Crystal, Symmetry, Case, Method, Remark, Result
tetragonal (P42/nmc) ZrO₂ co-doped with 12.5 at.% Y and 6.25 at.% Mo (cation basis), -, "relaxed lattice parameters and positions (zero stress), one Zr₂₆Y₄Mo₂O₆₄ SQS, no configurational averaging", HSE06 on r2SCAN+rVV10 geometries, not checked against measurements, theoretical band gap (counting any defect levels) 3.69 eV
Ge-doped tetragonal Hf₀.₅Zr₀.₅O₂ (P42/nmc) with 25% of the cation sites substituted, -, "relaxed lattice parameters and positions (zero stress), one Hf₁₂Zr₁₂Ge₈O₆₄ SQS, no configurational averaging", HSE06 on r2SCAN+rVV10 geometries, "not checked against measurements; the tetragonal cell is distorted, and is tetragonal only on average", theoretical band gap (counting any defect levels) 5.35 eV
"zincblende Al₀.₆₇Sc₀.₃₃N containing substitutional Mg (2.08 at.%, cation basis) and O (2.08 at.%, anion basis)", -, "relaxed lattice parameters and positions (zero stress), one Al₃₁Sc₁₆MgN₄₇O SQS, no configurational averaging", HSE06 on r2SCAN+rVV10 geometries, this method missed its lab check, theoretical band gap (counting any defect levels) 3.96 eV
SrTiO₃ perovskite (1 Mg_Ti + 1 O vacancy per 4 f.u.), -, "lowest-energy ordering sampled, stress-free Pm structure", DD-PBE0 on r2SCAN+rVV10 geometries, not checked against measurements, theoretical band gap 3.50 eV
tetragonal (P42/nmc) HfO2 with Y on 6.25% of the cation sites and Nb on 6.25% of the cation sites, -, "stress-free, one quasi-random Hf28Y2Nb2O64 cell", DFT (LDA), not checked against measurements, theoretical band gap (counting any defect levels) 3.19 eV
monolayer CuInP₂S₆ in the CuInP₂S₆-type structure, -, "relaxed from a polar start, dipole pointing up", HSE06 on r2SCAN+rVV10 geometries, not checked against measurements; another form is lower than the polar one, theoretical band gap 2.84 eV
cubic rocksalt (B1) Al₀.₆₇Sc₀.₃₃N with 8.33% lanthanum substitution on the cation sublattice, -, "relaxed lattice parameters and positions (zero stress), one Al₂₈Sc₁₆La₄N₄₈ SQS, no configurational averaging", HSE06 on r2SCAN+rVV10 geometries, this method missed its lab check, theoretical band gap (counting any defect levels) 2.33 eV
polar Pca2₁ phase of HfO₂ with 6.25 cat.% Ce, -, "(001) film, εxx = εyy = -2%, single SQS cell (Hf₃₀Ce₂O₆₄), lowest unconstrained switching pathway found, 32 f.u. switched", HSE06 on r2SCAN+rVV10 geometries, -, theoretical band gap (at the transition state) 4.17 eV
"gadolinium- and titanium-doped HfO₂ in the nonpolar Pbcn o-phase (6.25% and 3.12% of cation sites, respectively) with a compensating oxygen deficiency of 1.56% of the O sites", -, "relaxed lattice parameters and positions (zero stress), one Hf₂₉Gd₂TiO₆₃ SQS, no configurational averaging", HSE06 on r2SCAN+rVV10 geometries, not checked against measurements; 4f levels left out, theoretical band gap (counting any defect levels) 4.94 eV
Ba3Sn2O7, I4/mmm, -, DD-PBE0 on r2SCAN+rVV10 geometries, -, theoretical band gap 4.08 eV
Gd-substituted polar orthorhombic HfO₂ with Gd on 6.25% of cation sites and 1.56% of the O sites vacant to compensate it, -, "(001) layer biaxially strained by 0%, one Hf₃₀Gd₂O₆₃ quasirandom cell, no configurational averaging", DFT-PBEsol, not checked against measurements; 4f levels left out, theoretical band gap (counting any defect levels) 3.40 eV
"ZrO₂ in the polar orthorhombic Pca2_1 structure with La replacing 6.25% and Si replacing 3.12% of the cations, charge-balanced by vacancies on 1.56% of the O sites", -, "zero stress, single Zr₂₉La₂SiO₆₃ SQS, homogeneous polarization switching via Pbcm, O ions crossing the cation planes", HSE06 on r2SCAN+rVV10 geometries, -, theoretical band gap (at the transition state) 5.04 eV
ZrO₂ with the monoclinic P21/c crystal structure, -, at zero stress, r2SCAN+rVV10, -, theoretical band gap 4.15 eV
m-ZrO₂ (space group P21/c) with uncompensated oxygen vacancies at 1.56% of oxygen sites, -, "sharing the in-plane lattice of the polar phase's (001) film at +2% biaxial strain, in the orientation where its own energy is lowest, Zr₃₂O₆₃ computational cell", r2SCAN+rVV10, not checked against measurements, theoretical band gap (counting any defect levels) 1.60 eV
1L PtSe₂ on 1L ZrS₂ with parallel alignment and AbC-AbC stacking order, -, "stacking order: bottom → top, anions: uppercase, in-plane lattices: strained to match", DFT (LDA), not checked against measurements, theoretical band gap 0.21 eV
monoclinic (P21/c) HfO2 with Cd on 3.12% of the cation sites and compensating vacancies on 1.56% of the O sites, -, "stress-free, one quasi-random Hf31CdO63 cell", DFT-HSE06, not checked against measurements, theoretical band gap (counting any defect levels) 5.26 eV